First-principles data

Calculations on the reaction Si-O + CH3OH → Si-OCH3 + H-O of one molecule with one Si-O bond in amorphous SiOCN with 11% H (modelled as Si40O40N18C10H14) (at one 1.63 Å bond picked for a low transition state, with the attacked Si bonded to 4 O, and the leaving O to 2 Si at an angle of 156° to the bond) with PBE0-D3(BJ) on r2SCAN+rVV10 geometries (remark: the glass is a bond-switching model) yield a computed gamma-point energy gap of the simulation cell before exposure to the molecule of 6.46 eV, a computed cell bandgap at the Γ point with the molecule adjacent, prior to reaction of 6.42 eV, a computed transition-state band gap at Γ of 6.41 eV and a computed Γ-point band gap of the product supercell of 6.43 eV. Calculations on the reaction Ge-S + HCl → Ge-Cl + H-S of one molecule with one Ge-S bond in GeS2 glass (for one 2.35 Å Ge–S bond chosen for its low-energy transition state, attacked Ge coordinated by 2 S, leaving S by 2 Ge, Ge–S–Ge angle 83°) with r2SCAN+rVV10 (remark: a learned potential made the glass) yield a computed gamma-point energy gap of the simulation cell before exposure to the molecule of 1.96 eV and a computed cell bandgap at the Γ point with the molecule adjacent, prior to reaction of 1.93 eV.